Simulation summary

Crystal; Case; Theory; Remark; Initial-state O 1s binding energy relative to the average for oxygen in the defect-free film [eV]; Initial-state O 1s core-level binding energy shift relative to the same atom in the defect-free structure [eV]
low-density amorphous InGaZnO₄ (4.75 g/cm³); "O atom (bonded to 1 In and 2 Zn; 3.37 Å from the defect) at an O vacancy (charge +2; the missing O was bonded to 1 In and 2 Zn; nearest metals In at 2.3 Å, Zn at 2.5 Å, Zn at 2.8 Å, Ga at 3.2 Å and Ga at 3.4 Å)"; r2SCAN meta-GGA; "not checked against measurements; a learned potential made the glass; without the cell's charged background, about 0.2 eV higher per unit of positive charge; with the core hole its sign may differ"; 0.60; 0.65